DFT results

Formula; Symmetry; Case; Theory; Remark; Calculated band gap Eg [eV]; experiment
3C-carborundum; -; -0.5% biaxial strain in the (111) plane; CAM-B3LYP; -; 5.46; unstrained SiC (cubic, F-43m): band gap 2.39 eV (300 K)
Ga2PAs; P3m1; -; HISS; -; 1.98; GaP0.5As0.5 (alloy, F-43m): band gap 2.05 eV
Ni3Sb; I4/mmm; -; vdW-DF-cx; -; 0.00; -
V2AuC; R3m; -; HISS; -; 0.00; -
FeC2 (iron dicarbide); Pmmn; -; DFT (LDA); -; 0.00; -
AuNa3I2; I4/mmm; -; DFT (r2SCAN); -; 2.91; -
YCd2AsO6; R3; -; DD-RSH-CAM; -; 4.77; -
Al3ZnBa; I-4m2; -; DFT (LDA); -; 0.00; -
ScLaN2; P3m1; -; TM; -; 0.00; -
BiNbO4 (bismuth orthoniobate); C2/c; -; DFT (LDA); -; 2.55; BiNbO4 (phase not stated): band gap 2.6 eV
CrCaOS; Cmc21; -; HISS; doubtful; 2.47; -
Ti3HfN4; Pmmm; -; HISS; -; 0.00; -